Calculated properties

Formula; Symmetry; Theory; Remark; Magnetic moment [μB/atom]
GdAg12Cd12Ga11Te36; Cm; r2SCAN+rVV10; the magnetic order is undecided; 0.10
LaSbS3; No. 62; DFT (r2SCAN); -; 0.00